PBE gives SO3 (space group R-3c) a highest zone-centre vibration of the computed cell of 703.1 cm⁻¹.
mBJ predicts that Pb2HfTiO6 (space group I4/m) (remark: doubtful) has a mean electron mass of 1.12 m_e.
HSE06 predicts that a neutral vacancy on the lead sublattice (V_Pb) (site 3 of 3) in Pb3ZrTi2O9 (space group P4mm) (calculated in a cell of 30 atoms) (remark: doubtful) has a net spin moment of the cell of 0.000 μB.
PBE predicts that the rutile TiO2 (100) surface (6.9 Å slab) has a computed smallest direct gap of 2.047 eV. When bulk TiO2 (rutile, P42/mnm) is measured, the smallest direct gap is 3.2 eV.